SrW$_{2}$Si$_{2}$C [P4/mmm, tetragonal]; DFT-r2SCAN; Sr-site V$_{zz}$ -5.93 ×10²¹ V/m²; η$_{Q}$(Sr) 0.00; magnitude of the Sr quadrupole coupling constant 43.7 MHz; highest ν$_{NQR}$(Sr) 7.29 MHz; W-site V$_{zz}$ 43.3 ×10²¹ V/m²; η$_{Q}$(W) 0.60
LiMnV(PO$_{4}$)$_{3}$ [P-1, triclinic]; r2SCAN+U; Li-site V$_{zz}$ 0.143 ×10²¹ V/m²; η$_{Q}$(Li) 0.86; magnitude of the Li quadrupole coupling constant 0.138 MHz; highest ν$_{NQR}$(Li) 0.077 MHz; Mn-site V$_{zz}$ -5.89 ×10²¹ V/m²; η$_{Q}$(Mn) 0.17
RaCa2(CO3)2F2 [Cmcm]; DFT-r2SCAN; Ra-site V$_{zz}$ 11.6 ×10²¹ V/m²; η$_{Q}$(Ra) 0.62; Ca-site V$_{zz}$ -1.61 ×10²¹ V/m²; η$_{Q}$(Ca) 0.39; magnitude of the Ca quadrupole coupling constant 1.59 MHz; highest ν$_{NQR}$(Ca) 0.336 MHz
Zr$_{3}$Ru$_{4}$Sb [R-3m, rhombohedral]; DFT-r2SCAN; Sb-site V$_{zz}$ -0.41 ×10²¹ V/m²; η$_{Q}$(Sb) 0.00; magnitude of the Sb quadrupole coupling constant 5.39 MHz; highest ν$_{NQR}$(Sb) 1.62 MHz
CsNa$_{2}$Gd$_{2}$(BO$_{3}$)(PO$_{4}$)$_{2}$ [Cmcm, orthorhombic]; DFT-r2SCAN; Cs-site V$_{zz}$ 4.87 ×10²¹ V/m²; η$_{Q}$(Cs) 0.42; magnitude of the Cs quadrupole coupling constant 0.404 MHz; highest ν$_{NQR}$(Cs) 0.085 MHz; Na-site V$_{zz}$ 1.85 ×10²¹ V/m²; η$_{Q}$(Na) 0.51
Rb$_{5}$SiO$_{4}$(OH) [C2/m, monoclinic]; DFT-r2SCAN; H-site V$_{zz}$ 4.73 ×10²¹ V/m²; η$_{Q}$(H) 0.00; magnitude of the H quadrupole coupling constant 0.327 MHz; highest ν$_{NQR}$(H) 0.246 MHz; Si-site V$_{zz}$ -0.42 ×10²¹ V/m²; η$_{Q}$(Si) 0.71
Ca$_{2}$Ni$_{2}$Al [C2/c, monoclinic]; DFT-r2SCAN; Ca-site V$_{zz}$ 3.01 ×10²¹ V/m²; η$_{Q}$(Ca) 0.84; magnitude of the Ca quadrupole coupling constant 2.97 MHz; highest ν$_{NQR}$(Ca) 0.588 MHz; Ni-site V$_{zz}$ -3.18 ×10²¹ V/m²; η$_{Q}$(Ni) 0.27
Cs$_{2}$Sb$_{2}$Se$_{5}$ [P-1, triclinic]; r2SCAN+rVV10; Cs-site V$_{zz}$ -6.90 ×10²¹ V/m²; η$_{Q}$(Cs) 0.86; magnitude of the Cs quadrupole coupling constant 0.572 MHz; highest ν$_{NQR}$(Cs) 0.113 MHz; Sb-site V$_{zz}$ -19.6 ×10²¹ V/m²; η$_{Q}$(Sb) 0.44
La$_{2}$Au$_{4}$Al$_{3}$Ge [P-4m2, tetragonal]; DFT-r2SCAN; La-site V$_{zz}$ 5.73 ×10²¹ V/m²; η$_{Q}$(La) 0.74; magnitude of the La quadrupole coupling constant 28.5 MHz; highest ν$_{NQR}$(La) 5.75 MHz; Ge-site V$_{zz}$ -5.66 ×10²¹ V/m²; η$_{Q}$(Ge) 0.00
IrBrCl$_{2}$ [C2/m, monoclinic]; r2SCAN+rVV10; Br-site V$_{zz}$ -48.5 ×10²¹ V/m²; η$_{Q}$(Br) 0.32; magnitude of the Br quadrupole coupling constant 362 MHz; highest ν$_{NQR}$(Br) 184 MHz; Cl-site V$_{zz}$ -21.6 ×10²¹ V/m²; η$_{Q}$(Cl) 0.43
Na$_{2}$Mg$_{2}$FeH$_{8}$ [Pbam, orthorhombic]; DFT-r2SCAN; Na-site V$_{zz}$ -0.87 ×10²¹ V/m²; η$_{Q}$(Na) 0.32; magnitude of the Na quadrupole coupling constant 2.20 MHz; highest ν$_{NQR}$(Na) 1.12 MHz; Mg-site V$_{zz}$ 1.00 ×10²¹ V/m²; η$_{Q}$(Mg) 0.05
double perovskite LiBa$_{2}$ReO$_{6}$ [Fm-3m, cubic]; DFT-r2SCAN; Li-site V$_{zz}$ 0.00 ×10²¹ V/m²; Ba-site V$_{zz}$ 0.00 ×10²¹ V/m²; Re-site V$_{zz}$ 0.00 ×10²¹ V/m²; O-site V$_{zz}$ 0.99 ×10²¹ V/m²; η$_{Q}$(O) 0.00; magnitude of the O quadrupole coupling constant 0.611 MHz
Sr2Pd3AlSn4 [P-4m2]; DFT-r2SCAN; Sr-site V$_{zz}$ 2.86 ×10²¹ V/m²; η$_{Q}$(Sr) 0.39; magnitude of the Sr quadrupole coupling constant 21.1 MHz; highest ν$_{NQR}$(Sr) 3.47 MHz; Al-site V$_{zz}$ -1.24 ×10²¹ V/m²; η$_{Q}$(Al) 0.00
ScPd$_{8}$Ag$_{2}$ [C2/m, monoclinic]; DFT-r2SCAN; Sc-site V$_{zz}$ 0.36 ×10²¹ V/m²; η$_{Q}$(Sc) 0.02; magnitude of the Sc quadrupole coupling constant 1.92 MHz; highest ν$_{NQR}$(Sc) 0.412 MHz; Ag-site V$_{zz}$ -0.93 ×10²¹ V/m²; η$_{Q}$(Ag) 0.37
YScNiCu [Amm2, orthorhombic]; DFT-r2SCAN; Y-site V$_{zz}$ -1.43 ×10²¹ V/m²; η$_{Q}$(Y) 0.71; Sc-site V$_{zz}$ 1.52 ×10²¹ V/m²; η$_{Q}$(Sc) 0.15; magnitude of the Sc quadrupole coupling constant 8.09 MHz; highest ν$_{NQR}$(Sc) 1.73 MHz
RbKS [Pnma, orthorhombic]; r2SCAN+rVV10; Rb-site V$_{zz}$ 2.95 ×10²¹ V/m²; η$_{Q}$(Rb) 0.20; magnitude of the Rb quadrupole coupling constant 9.52 MHz; highest ν$_{NQR}$(Rb) 4.79 MHz; K-site V$_{zz}$ -1.13 ×10²¹ V/m²; η$_{Q}$(K) 0.69
Rb$_{2}$CoMnS$_{4}$ [Fddd, orthorhombic]; r2SCAN+rVV10; Rb-site V$_{zz}$ 1.90 ×10²¹ V/m²; η$_{Q}$(Rb) 0.96; magnitude of the Rb quadrupole coupling constant 6.13 MHz; highest ν$_{NQR}$(Rb) 3.50 MHz; Co-site V$_{zz}$ -4.90 ×10²¹ V/m²; η$_{Q}$(Co) 0.03
Ca$_{2}$AlF$_{8}$ [C2/m, monoclinic]; DFT-r2SCAN; Ca-site V$_{zz}$ -1.77 ×10²¹ V/m²; η$_{Q}$(Ca) 0.33; magnitude of the Ca quadrupole coupling constant 1.74 MHz; highest ν$_{NQR}$(Ca) 0.370 MHz; Al-site V$_{zz}$ 1.69 ×10²¹ V/m²; η$_{Q}$(Al) 0.13
SbP2O7 [P21/c]; DFT-r2SCAN; Sb-site V$_{zz}$ 3.44 ×10²¹ V/m²; η$_{Q}$(Sb) 0.40; magnitude of the Sb quadrupole coupling constant 45.1 MHz; highest ν$_{NQR}$(Sb) 13.1 MHz
CsPdSe [C2/m, monoclinic]; r2SCAN+rVV10; Cs-site V$_{zz}$ -4.51 ×10²¹ V/m²; η$_{Q}$(Cs) 0.40; magnitude of the Cs quadrupole coupling constant 0.374 MHz; highest ν$_{NQR}$(Cs) 0.079 MHz; Se-site V$_{zz}$ -26.6 ×10²¹ V/m²; η$_{Q}$(Se) 0.11
CrNi$_{4}$Zn$_{3}$ [P4/mmm, tetragonal]; DFT-r2SCAN; Cr-site V$_{zz}$ -0.92 ×10²¹ V/m²; η$_{Q}$(Cr) 0.00; magnitude of the Cr quadrupole coupling constant 3.35 MHz; highest ν$_{NQR}$(Cr) 1.67 MHz
Rb2NaOBr [P4/mmm]; r2SCAN+rVV10; Rb-site V$_{zz}$ -14.4 ×10²¹ V/m²; η$_{Q}$(Rb) 0.34; magnitude of the Rb quadrupole coupling constant 46.3 MHz; highest ν$_{NQR}$(Rb) 23.6 MHz; Na-site V$_{zz}$ -5.86 ×10²¹ V/m²; η$_{Q}$(Na) 0.00
Sr$_{2}$PdAu [P2$_{1}$/m, monoclinic]; DFT-r2SCAN; Pd-site V$_{zz}$ 4.77 ×10²¹ V/m²; η$_{Q}$(Pd) 0.57; magnitude of the Pd quadrupole coupling constant 76.1 MHz; highest ν$_{NQR}$(Pd) 21.6 MHz
Sc3Ru4Sn [R-3m]; DFT-r2SCAN; Sn-site V$_{zz}$ -2.01 ×10²¹ V/m²; η$_{Q}$(Sn) 0.00
Sc$_{3}$RuPt$_{2}$ [P-3m1, trigonal]; DFT-r2SCAN; Ru-site V$_{zz}$ 0.02 ×10²¹ V/m²
GdTcRhSi2 [I-4m2]; DFT-r2SCAN; Gd-site V$_{zz}$ -17.3 ×10²¹ V/m²; η$_{Q}$(Gd) 0.00; magnitude of the Gd quadrupole coupling constant 530 MHz; highest ν$_{NQR}$(Gd) 265 MHz; Tc-site V$_{zz}$ 6.65 ×10²¹ V/m²; η$_{Q}$(Tc) 0.00
La$_{2}$ScRh$_{4}$Ga$_{3}$ [P-4m2, tetragonal]; DFT-r2SCAN; La-site V$_{zz}$ -3.00 ×10²¹ V/m²; η$_{Q}$(La) 0.41; magnitude of the La quadrupole coupling constant 14.9 MHz; highest ν$_{NQR}$(La) 3.14 MHz; Sc-site V$_{zz}$ 2.32 ×10²¹ V/m²; η$_{Q}$(Sc) 0.00
Sr$_{3}$FeSbO$_{7}$ [I4mm, tetragonal]; r2SCAN+U; Fe-site V$_{zz}$ 5.99 ×10²¹ V/m²; η$_{Q}$(Fe) 0.00; Sb-site V$_{zz}$ -18.7 ×10²¹ V/m²; η$_{Q}$(Sb) 0.00; magnitude of the Sb quadrupole coupling constant 246 MHz; highest ν$_{NQR}$(Sb) 73.7 MHz
CsFeVF$_{6}$ [Imma, orthorhombic]; r2SCAN+U; V-site V$_{zz}$ -8.43 ×10²¹ V/m²; η$_{Q}$(V) 0.11; magnitude of the V quadrupole coupling constant 10.6 MHz; highest ν$_{NQR}$(V) 2.27 MHz
In$_{2}$V$_{2}$O$_{7}$ [Cm, monoclinic]; r2SCAN+U; In-site V$_{zz}$ -4.65 ×10²¹ V/m²; η$_{Q}$(In) 0.67; magnitude of the In quadrupole coupling constant 86.8 MHz; highest ν$_{NQR}$(In) 13.9 MHz
ScCoRh2B [P4/mmm]; DFT-r2SCAN; Sc-site V$_{zz}$ -0.62 ×10²¹ V/m²; η$_{Q}$(Sc) 0.00; magnitude of the Sc quadrupole coupling constant 3.28 MHz; highest ν$_{NQR}$(Sc) 0.704 MHz; Co-site V$_{zz}$ -7.48 ×10²¹ V/m²; η$_{Q}$(Co) 0.00
YCrBr$_{6}$ [C2, monoclinic]; r2SCAN+U+rVV10; Y-site V$_{zz}$ 2.38 ×10²¹ V/m²; η$_{Q}$(Y) 0.33; Cr-site V$_{zz}$ -0.54 ×10²¹ V/m²; η$_{Q}$(Cr) 0.46; magnitude of the Cr quadrupole coupling constant 1.94 MHz; highest ν$_{NQR}$(Cr) 1.00 MHz